Simulation summary

SnZn2Rh4Ni (No. 123) | r2SCAN meta-GGA | nickel site moment 1.21 μ_B | rhodium site moment 0.34 μ_B
VUSrO6 (No. 149) | r2SCAN+U | uranium site moment 0.11 μ_B | vanadium site moment 0.78 μ_B
CuPd2Fe (No. 139) | r2SCAN meta-GGA | iron site moment 3.46 μ_B | palladium site moment 0.30 μ_B | copper site moment 0.05 μ_B
MgPuO4 (P21/c) | r2SCAN meta-GGA | plutonium site moment 1.91 μ_B